Nb9Ni4Si in #140 / r2SCAN / ρλ along the worst axis: 27.5 ×10⁻¹⁶ Ω m²
Y3IrIn3Ge2 in #189 / r2SCAN / ρλ along the worst axis: 42.0 ×10⁻¹⁶ Ω m²
HfRhZn11 in #12 / r2SCAN / ρλ along the worst axis: 17.7 ×10⁻¹⁶ Ω m²
HfPtGa2 in #63 / r2SCAN / ρλ along the worst axis: 21.5 ×10⁻¹⁶ Ω m²
TaNb4Sb4 in I4/m / r2SCAN / ρλ along the worst axis: 33.4 ×10⁻¹⁶ Ω m²
Ag3Al in #44 / r2SCAN / ρλ along the worst axis: 12.7 ×10⁻¹⁶ Ω m²
MoPd2Au in #160 / r2SCAN / ρλ along the worst axis: 15.4 ×10⁻¹⁶ Ω m²
TiTa2S6 in #12 / r²SCAN+rVV10 / ρλ along the worst axis: 136 ×10⁻¹⁶ Ω m²
Sc6Sn2P in #189 / r2SCAN / ρλ along the worst axis: 36.3 ×10⁻¹⁶ Ω m² / spin polarization of the current: 34 %
Nb4C2AsP in P-6m2 / r2SCAN / ρλ along the worst axis: 13.1 ×10⁻¹⁶ Ω m²
W2Ir3Ga in #123 / r2SCAN / ρλ along the worst axis: 16.9 ×10⁻¹⁶ Ω m²
La2CuZnAs2O2 in #115 / r2SCAN / ρλ along the worst axis: 146 ×10⁻¹⁶ Ω m²
TiRuIr2 in P4/mmm / r2SCAN / ρλ along the worst axis: 6.27 ×10⁻¹⁶ Ω m²
Rh2SnBi in #14 / r2SCAN / ρλ along the worst axis: 65.3 ×10⁻¹⁶ Ω m²
LaSc2Ag2 in #127 / r2SCAN / ρλ along the worst axis: 27.2 ×10⁻¹⁶ Ω m² / spin polarization of the current: 0.0 %
CeFe2Ge2 in I4/mmm / r2SCAN / ρλ along the worst axis: 53.3 ×10⁻¹⁶ Ω m² / spin polarization of the current: 3 %